compound; case; method; remark; shortest bond length Ta-Ta [Å]; longest bond length Ta-Ta [Å]; shortest bond length Ta-Cl (to the adsorbate) [Å]; longest bond length Ta-Cl (to the adsorbate) [Å]; bond length Ta-Si (to the adsorbate) [Å]
bare Ta(110); "surface Ta atom (bonded to 10 Ta, and to 2 Cl and Si of the adsorbate; 0.2 Å above the adsorbate-free surface's top heavy atom; one of 3 alike) beside reacted Si2Cl6 (split into ClSi (on Ta), 5 × Cl (on Ta) and Si (on Ta)), coverage 0.81 per nm²"; r2SCAN+rVV10; other products may be lower; 2.84; 3.40; 2.58; 2.64; 2.84